RbPbI2Br in Pmmm, at 3 GPa; revTPSS (remark: doubtful); CBM effective mass: 0.23 m0
ordered Mg0.2Cd0.8S in I-4m2, on the lattice of MgCd4Se5; r2SCAN; theoretical band gap: 1.59 eV